First-principles data

A sheet of SnPtS2Se2 in Cm (1 layer) was studied in LDA (remark: doubtful), where its ionization potential equals 5.55 eV.
The (010) surface of SiGe in Fmmm (14.3 Å film, hydrogen-capped) was studied in HSE06, where its ionization potential equals 4.61 eV.